Calculations on AlClI$_2$ adsorbed on θ-CuAl$_2$(001) with Al termination with detailed balance with unit sticking on rev-vdW-DF2 (remark: this method missed its lab check on binding energies) yield a log10 of the desorption rate constant in s⁻¹ (200 °C) of -4.6, a log10 of the desorption rate constant in s⁻¹ (300 °C) of -0.9 and a log10 of the desorption rate constant in s⁻¹ (400 °C) of 1.7.

Calculations on the gas-phase reaction Si(OCH3)3(CH2CH2CH3) + cyclo[NHSiH2NHSiH2] → Si(OCH3)2(CH2CH2CH3)(cyclo[NSiH2NHSiH2]) + CH3OH (second reactant: a molecular model of a silazane ring of two Si; surface modeled: silicon nitride) with PW6B95-D3(BJ)//ωB97X-D3(BJ) (remark: not checked against measurements; a structure keeps a stray imaginary mode) yield an activation enthalpy at 298 K (from separated reactants, singlet path) of 111.0 kJ/mol.